Simulation summary

Task: estimate the r2SCAN+rVV10 result for BiNaRb2Cl6 (Fm-3m).
Answer: density 3.35 g/cm³, energy above competing phases 34 meV/atom and cohesive energy 3.19 eV/atom

Task: estimate the r2SCAN+rVV10 result for SnPdLuLi (F-43m).
Answer: density 9.43 g/cm³, energy above competing phases -56 meV/atom and cohesive energy 4.37 eV/atom

Q: What does r²SCAN give for RhScPr2O6 (Pmc21)?
A: The density is 6.84 g/cm³ and the energy above competing phases is 7 meV/atom.

Task: estimate the r²SCAN result for CaPdN (P4/mmm).
Answer: density 5.46 g/cm³, energy above competing phases 55 meV/atom, cohesive energy 4.28 eV/atom and states at Fermi level 0.52 per eV per atom

Q: What does r²SCAN give for rhodium ditelluride (Pnma)?
A: The density is 8.16 g/cm³, the energy above competing phases is 25 meV/atom, the cohesive energy is 3.77 eV/atom and the states at Fermi level is 0.41 per eV per atom.
As measured, RhTe2 (pyrite, Pa-3) has a density of 8.84 g/cm³ (polycrystal).

Q: What does r2SCAN+rVV10 give for K2SnGeH6 (R3m)?
A: The density is 2.54 g/cm³, the energy above competing phases is 90 meV/atom and the cohesive energy is 2.43 eV/atom.

Task: estimate the r²SCAN result for Os4BaP4H (Amm2) (spin-restricted).
Answer: density 8.35 g/cm³, cohesive energy 5.49 eV/atom and states at Fermi level 0.377 per eV per atom

Task: estimate the r²SCAN result for 2H-copper aluminum oxide.
Answer: density 5.14 g/cm³, energy above competing phases -27 meV/atom and cohesive energy 5.58 eV/atom
In the lab, CuAlO2 (rhombohedral, R-3m) shows a density of 5.104 g/cm³ (X-ray).